* V3Ru (Fm-3m, No. 225): DFT-r2SCAN near-Fermi-level density of states (DOS, window half-width ≈ 0.2 eV) 0.553 states/eV per atom, average v_F 4.916 10⁵ m/s, direction-averaged ω_p 5.871 eV, product of resistivity and electron mean free path, averaged over directions 8.813 10⁻¹⁶ Ω m²
* Ti2MoZn (Fm-3m, No. 225): DFT (LDA) near-Fermi-level density of states (DOS, window half-width ≈ 0.2 eV) 1.008 states/eV per atom, average v_F 2.991 10⁵ m/s
* IrRh5Ni3 (P31m, No. 157), with the lattice vectors of Co5IrNi3: DFT (LDA) near-Fermi-level density of states (DOS, window half-width ≈ 0.2 eV) 1.309 states/eV per atom
* Al2Sn2Se3S (Fmm2), -4.5% uniaxial strain along [010], other dimensions held: DFT (LDA) near-Fermi-level density of states (DOS, window half-width ≈ 0.2 eV) 0.226 states/eV per atom, strain energy per atom 11.09 meV atom⁻¹, uniaxial stress (+ tensile, − compressive) -3.510 GPa
* TiVC (Cmmm, No. 65): AM05 near-Fermi-level density of states (DOS, window half-width ≈ 0.2 eV) 0.581 states/eV per atom
* Hf2TaNbGe2 (Immm, No. 71): DFT-r2SCAN near-Fermi-level density of states (DOS, window half-width ≈ 0.2 eV) 0.402 states/eV per atom
* Rh2PdZn3 (P4/mmm), at 12 GPa: DFT-PBEsol near-Fermi-level density of states (DOS, window half-width ≈ 0.2 eV) 0.380 states/eV per atom
* ZnCuSn2P3Sb (P1): DFT (LDA) near-Fermi-level density of states (DOS, window half-width ≈ 0.2 eV) 0.351 states/eV per atom